First-principles data

At the r2SCAN with HSE06 band edges level, interstitial W in B-Nb2O5 (space group C2/c) (in the growth that favours it most, with chemical potentials relative to the elements of -0.05 eV for W) (remark: a lower state may be missing; an unsure finite-size correction; not checked against measurements) shows a defect formation energy ΔHD,q (q = +5, EF = EV) of -14.58 eV.

At the rev-vdW-DF2 level, the Mo(C6H6) adsorbate on the silicon-terminated (110) face of Mo3Si already covered by 17.7 additional silicon atoms per square nanometer (A = 1.35 nm²) (remark: the search may have missed a lower arrangement of the layer) shows a net QTAIM charge on the adsorbate of 0.39 e, a ΔΦ_ads of -0.80 eV and a maximum harmonic vibrational wavenumber of the adsorbate of 3117 cm-1.

At the RPBE on rescaled rev-vdW-DF2 geometries level, outward diffusion of P at the Si-terminated tetragonal MoSi2(112) surface (1.2 P atoms/nm², from its most stable site up to 2.15 Å deep to that on the surface) (remark: not checked against measurements; a host atom moved far off its site; metastable, as a structure with a displaced host atom lies over 1 eV lower; the saddle leads to a state with a displaced host atom) shows a zero-point-exclusive overall barrier height of 0.07 eV.

According to DFT-PBEsol, cleavage through a sheet of Ir on Co sites in the (0001) plane of Co (space group P63/mmc) (4.78 Ir per nm² or 1 per 4 primitive cells of the plane, neutral cell, cut between atomic planes 1.98 Å apart, with Ir on the relaxed surface after cleaving) has a q_Bader(Ir) of -0.62 e, a shortest iridium-cobalt distance of 2.458 Å, a signed perpendicular distance Δz of Ir above the outermost atom of the host of 0.08 Å and a magnetic moment on the Ir atom of 0.63 μ_B.

At the DFT (r2SCAN) level, interstitial Fe in HfSiO4 (space group I41/amd) shows a closest iron–oxygen distance, charge state +2 of 1.98 Å, a closest iron–oxygen distance, charge state +1 of 2.00 Å, a closest iron–oxygen distance, charge state 0 of 1.99 Å, a closest iron–oxygen distance, charge state -1 of 1.94 Å and a closest iron–oxygen distance, charge state -2 of 1.96 Å.

According to DFT (r2SCAN), a titanium–oxygen defect pair (TiMo–OS) in 2H-MoS2 (space group P63/mmc, no. 194) (2H polytype, at the measured lattice, charge 0, Cs symmetry, local vibrational mode: the highest of 4) has a Δω_harm (¹⁶O → ¹⁸O at the defect O) of -26.3 cm-1.

According to hybrid DFT (HSE06), an O vacancy with 2 N in place of 2 O beside it near the interface of orthorhombic Hf0.5Zr0.5O2(100) on amorphous Al2O3 (0.0 angstroms inside the Al2O3 (amorphous) from interface 1) (remark: one site in one model; shallow levels aren't counted; involves a charge at which two N have bonded as N2 or its anion; the defect moves or rebonds away from this site; a nearby site is lower; a lower state of another sort isn't counted; includes a wider rearrangement of the stack; its depth differs with its charge) has a favoured charge state with the Fermi level at the valence band edge of orthorhombic Hf0.5Zr0.5O2 of 6 e and a stable charge q for EF at the CBM of orthorhombic Hf0.5Zr0.5O2 of -2 e.

At the hybrid DFT (HSE06) level, Be on Ga's site next to Mg on Ga's site in beta-Ga2O3 (space group C2/m) (charge -1, spin 1/2, on the Ga site with 4 O at a mean 1.84 Å and the Ga site with 6 O at a mean 2.00 Å, about C1 symmetry, nucleus: O with 3 Ga at 1.86 to 1.96 Å, 2.61 Å from the atom with the most spin) shows an isotropic part of the ¹⁷O hyperfine tensor of -19.7 MHz, a uniaxial hyperfine constant b of the oxygen-17 nucleus (A∥ = a + 2b) of -15.2 MHz, a ¹⁷O quadrupolar coupling constant CQ of 4.36 MHz, a η_EFG of 0.05, a ∫(ρ↑ − ρ↓) dV over the atom's Voronoi cell of 0.085 electrons and an integrated s spin density inside the atomic PAW sphere of 0.003 electrons.

According to RPBE-D3//r2SCAN+rVV10, ZnEt2 adsorbed on fluorinated α-Al2O3(1-102), with 8.2 terminal F and 8.2 bridging F per nm² (coverage 0.82 per nm², reacted: split into ZnC2H5 (on F) and C2H5 (on Al), 1 Zn-C bond opened) (remark: not checked against measurements; the surface is metastable, as it has a lower form; other products may be lower) has a reactive adsorption energy relative to the gas-phase molecule (negative = exothermic) of -2.16 eV.

At the RPBE//rev-vdW-DF2 level, *MoBr4 → *MoBr3 + *Br on C2H5*-precovered Mo(110), 3.6 C2H5* nm⁻² (A = 1.12 nm²) (remark: the saddle has no imaginary mode on a rigid slab; the clean surface's value is doubtful; an earlier saddle may be higher; further bonds break past the saddle) shows a transition-state energy relative to that on the clean surface, both referenced to the gas phase of 2.16 eV.

At the optB86b-vdW on r2SCAN geometries level, Cr on W's site in W2N (space group I41/amd) shows a magnetic moment on the Cr atom of 1.71 μ_B.

According to LAK on r2SCAN geometries, an O atom (bonded to 1 In and 2 Ga; 3.73 Å from the defect) at an O vacancy with one H 2.2 Å away (charge -1; as H on metal; the missing O was bonded to 2 In and 2 Ga; the metals nearest to the vacant site are In at 1.5 Å, Zn at 1.7 Å, In at 2.3 Å, Ga at 2.8 Å and Ga at 3.7 Å) in amorphous In-Ga-Zn oxide (In:Ga:Zn = 4:2:3) (remark: such values missed their lab check; a learned potential made the glass; metals trap two of the electrons, and in HSE06 such forms are almost never as stable as charge +1; the sign means little, as η is near 1) has a NQCC C_Q for ¹⁷O of 2.97 MHz.

At the LAK on r2SCAN geometries level, a Zn atom (bonded to 4 O; 2.13 Å from the defect) at an O vacancy (charge +2; the missing O was bonded to 2 In and 2 Zn; nearest metals Zn at 2.1 Å, In at 2.2 Å, In at 2.3 Å, Zn at 2.4 Å and Zn at 3.2 Å) in amorphous mixed oxide of indium, gallium and zinc in the atomic proportions 5:1:6 (remark: such values missed their lab check; a learned potential made the glass) shows a ⁶⁷Zn quadrupole coupling constant (C_Q) of -18.6 MHz.

At the PBEsol on r2SCAN geometries level, Li on Ru's site in amorphous Ru50Ti50 (mean over sites) (remark: the same calculation in r2SCAN missed its lab check; a learned potential made the glass; only 2 sites gave a value; sites were chosen for an easy hop of the host's atom) shows a ΔEa vs Ru self-diffusion, vacancy hop (barrier difference − binding) of -0.08 eV.

At the LAK on r2SCAN geometries level, an O atom (bonded to 2 In and 1 Ga; 2.99 Å from the defect) at an O vacancy holding one H (charge -1; as H on metal; the missing O was bonded to 4 In; nearest metals In at 2.1 Å, In at 2.2 Å, In at 2.3 Å, In at 2.4 Å and Ga at 2.7 Å) in amorphous In-Ga oxide (In:Ga = 2:1) (remark: such values missed their lab check; a learned potential made the glass; it may ionize in a larger cell; metals trap two of the electrons, and in HSE06 such forms are almost never as stable as charge +1) shows a NQCC C_Q for ¹⁷O of 4.33 MHz.

According to LAK on r2SCAN geometries, a Ga atom (bonded to 4 O; 3.68 Å from the defect) at an O vacancy with one H 4.2 Å away (charge -1; as H on metal; the missing O was bonded to 2 In and 1 Zn; the metals nearest to the vacant site are In at 1.6 Å, In at 1.8 Å, Zn at 2.2 Å, Zn at 2.6 Å and In at 3.4 Å) in low-density a-InGaZnO4 (ρ = 5.24 g/cm³) (remark: such values missed their lab check; a learned potential made the glass; metals trap two of the electrons, and in HSE06 such forms are almost never as stable as charge +1; the sign means little, as η is near 1) has a ⁷¹Ga quadrupolar coupling constant C_Q of -7.6 MHz.

At the HSE06 on r2SCAN geometries level, an O atom (bonded to 1 Ga and 2 Zn; 2.17 Å from the defect) at interstitial H (charge -1; as a hydroxyl; nearest metals Ga at 2.3 Å, Zn at 2.6 Å, Zn at 2.7 Å, Ga at 2.7 Å and Ga at 3.4 Å) in amorphous GaZnO_x (Ga/Zn = 1/5) (remark: such values missed their lab check; a learned potential made the glass; metals trap two of the electrons, and in HSE06 such forms are almost never as stable as charge +1) shows a NQCC C_Q for ¹⁷O of 4.83 MHz.

According to DFT (r2SCAN), one impact of a neutral 50 eV Ar atom on Si(100)-(2×1):F with one F per dimer Si atom (polar angle 0°, aim 0.1 Å from highest Si, trajectory clearing F at 1.5 Å above the top by 0.59 Å and Si at the top by 0.10 Å, T_slab = 0 K, at F_max on the projectile) (remark: not checked against measurements; one trajectory, not a mean) has an E_pot relative to the resting slab plus the isolated projectile of 15.79 eV.

According to PBEsol on HSE06 geometries, a niobium–lanthanum defect pair (NbHf–LaHf) in monoclinic HfO2 (space group P21/c, no. 14) (charge +2, spin 1, about C1 symmetry, nucleus: Hf with 7 O at 2.02 to 2.51 Å, 6.39 Å from the atom with the most spin) has a ∫(ρ↑ − ρ↓) dV over the atom's Voronoi cell of -0.009 electrons.

At the PBE0-D3(BJ) on r2SCAN+rVV10 geometries level, the reaction Al-O + H2 → Al-H + H-O of one molecule with one Al-O bond in glassy Zr2Al2O7 (for one 1.86 Å Al–O bond chosen for a low-energy transition state, attacked Al bonded to 5 O, leaving O bonded to 2 Al and 2 Zr at 90°, 132° and 140° to that bond) (remark: not checked against measurements; a learned potential made the glass; the search is unsure in glasses with a metal) shows an encounter complex energy relative to the infinitely separated molecule and glass of 0.79 eV.

At the r2SCAN+rVV10 level, the reaction Ge-Ge + H2S → Ge-SH + H-Ge of one molecule with one Ge-Ge bond in glassy GeSe (one typical site, d(Ge–Ge) = 2.72 Å, attacked Ge bound to 2 Se + 1 Ge, leaving Ge to 2 Se + 2 Ge, ∠(attacked–leaving–neighbor) = 114°, 115°, 127°) (remark: a learned potential made the glass; includes a lasting rearrangement of the glass) shows a zero-point vibrational energy (ZPVE) correction to the saddle-point energy relative to the free molecule and the gas-free glass of -0.03 eV.

According to LC-ωPBE + transition-state theory with a kT/h prefactor, a Ge dangling bond backed by two Ge atoms and one Si atom near the interface of SiO2 on Si0.25Ge0.75(001) at its own lattice constant (0.5 Å into the Si0.25Ge0.75 from interface 2, total charge 0, reaction: Ge• + NH3 → Ge-NH2 + H) (remark: one path at one site in one model; the bonds that change differ from those named; the released atom ends up bonded, not free; an end point may not be fully relaxed; the reactants have a lower arrangement; not checked against measurements) has a lg(kf/s⁻¹), ZPE-corrected, at 125 °C of 5.3 and a lg(kf/s⁻¹), ZPE-corrected, at 400 °C of 8.6.

According to hybrid DFT (HSE06), C on O's site near the interface of amorphous HfO2 on amorphous In3GaZn2O8 (2.5 Å into the amorphous In3GaZn2O8 from interface 1) (remark: one site in one model; a metastable level; the glass itself may hold the carrier; this method missed its lab check) has an ε(-1/-2) − E_VBM, a-In3GaZn2O8 of 2.26 eV.

At the optB88-vdW//rev-vdW-DF2 level, the reaction Ru(cymene)(tmm)* → Ru(cymene)* + tmm* on Ru(0001) precovered with 1.9 tmm per nm² (1.59 nm² cell, cymene: p-cymene, tmm: trimethylenemethane) (remark: the same calculation in rev-vdW-DF2 missed its lab check on clean surfaces' barriers; the clean surface's value is doubtful; only an estimate, as no saddle converged; it binds differently on the clean surface) shows a transition-state energy relative to that on the clean surface, both referenced to the gas phase of 1.00 eV.